Calculated properties

[r2SCAN meta-GGA] non-crystalline In2O3, O atom (bonded to 4 In; to 3 In without the defect; 2.89 Å from the defect) at interstitial H (charge -1; as H on metal; nearest metals In at 1.7 Å, In at 2.0 Å, In at 3.0 Å, In at 3.1 Å and In at 3.1 Å) (remark: such values missed their lab check; a learned potential made the glass; usually not the lowest form at this charge; includes a lasting rearrangement of the glass; the sign means little, as η is near 1): ¹⁷O QCC (C_Q) = -2.00 MHz, quadrupole asymmetry parameter η = 0.92
[CCSD(T)//ωB97X-D3(BJ)] gas-phase ion-pair formation e⁻ + SeHPh → SeH⁻ + Ph⁺ + e⁻ (remark: not checked against measurements): 0 K thermochemical threshold energy = 9.29 eV
[collision-limit rate theory on PW6B95-D3(BJ)//ωB97X-D3(BJ)] the gas-phase ligand exchange Ga(CH3)3 + AlH(CH3)2 → GaH(CH3)2 + Al(CH3)3 (remark: not checked against measurements; no saddle was found, and the real rate may be far lower): log10 rate constant (upper bound, cm3 molecule-1 s-1, 100 °C, high-P limit) = -9.5, log10 rate constant (upper bound, cm3 molecule-1 s-1, 200 °C, high-P limit) = -9.4, log10 rate constant (upper bound, cm3 molecule-1 s-1, 300 °C, high-P limit) = -9.4, log10 rate constant (upper bound, cm3 molecule-1 s-1, 400 °C, high-P limit) = -9.4
[rev-vdW-DF2] decomposition of surface-bound CHCHC(O)CHCCHC to surface-bound CCHC(O)CHCCHC and hydrogen adatom on Ru(0001): breaking C-H bond distance at the TS = 1.60 angstrom, modulus of the imaginary harmonic frequency of the transition structure on a rigid slab = 801 1/cm, q_Bader(ads) at the TS = -1.70 e, zero-point energy correction to the forward activation energy = -0.11 eV